Calculated properties

Compound; Symmetry; Functional; 3d-projected electron count per Mn site in the occupied bands; Band center ε_3d − E_VBM of occupied Mn states [eV]; 4s-projected electron count per Ge site in the occupied bands; Band center ε_4s − E_VBM of occupied Ge states [eV]; 4p-projected electron count per Ge site in the occupied bands; Band center ε_4p − E_VBM of occupied Ge states [eV]
LiMnGeO₄; #74; r2SCAN+U; 4.9; -4.06; 0.6; -8.55; 0.9; -5.72